Calculated properties

DFT-LDA run on rock-salt GaN, platinum on the gallium site, 1 of 27 replaced (remark: doubtful: it includes the strain energy of another functional's geometry) finished: ΔE_sub = 2.40 eV
HSE12s run on T′-CuLa₂O₄ finished: DOS within ~0.4 eV of EF = 0.089 states/eV per atom
HSEsol run on CaO2 in Pna21 finished: calculated VBM–CBM gap = 5.77 eV
LDA+U run on β-TiAl₂O₅ in Cmcm, orthorhombic, nickel on the aluminum site, doped with 25% nickel finished: net magnetic moment of the simulation cell (spin only) = 1 μ_B, maximum local spin moment = 1.080 μ_B
hybrid DFT (HSE06) run on GaRh₅Sc₂B₂ in P4/mbm, tetragonal finished: DOS within ~0.4 eV of EF = 0.209 states/eV per atom
DFT (r2SCAN) run on Al₆CuRu₅ in Immm, orthorhombic, neutral interstitial oxygen, 24 atoms per supercell finished: maximum atomic displacement in the host lattice = 0.173 Å
r2SCAN+SOC run on Y3GeTe2 in Immm, (100) surface, 8.4 Å film (remark: doubtful: it includes the strain energy of another functional's geometry) finished: γ_surf = 1.08 J m⁻²
SG4 run on PdBaGeSi₂ in I4mm, tetragonal, lead on the germanium site, 1 of 5 replaced (remark: doubtful: it includes the strain energy of another functional's geometry) finished: ΔE_sub = 0.79 eV
rMS-RPBEl run on ordered SrMg₀.₅Zn₀.₅ in P4/mmm, tetragonal, (110) surface, 11.0 Å thin film (remark: doubtful: it includes the strain energy of another functional's geometry) finished: γ_surf = 0.47 J m⁻²
DFT (PBEsol) run on Zn₃Pd₂Ti in P4mm, tetragonal, (110) surface, 9.0 Å thin film finished: magnetic moment per atom = 0.05 Bohr magnetons per atom
BLYP run on Al₆CuIrTi in P4mm, tetragonal, neutral vacant aluminum site (next to 6 Al, 2 Cu and 2 Ir), 36-atom simulation cell, with respect to the elemental phases (remark: doubtful: it includes the strain energy of another functional's geometry) finished: formation enthalpy = 0.56 eV
rev-vdW-DF2 run on PbAgCs₂Br₅Cl in I4mm, tetragonal finished: DOS within ~0.4 eV of EF = 0.178 states/eV per atom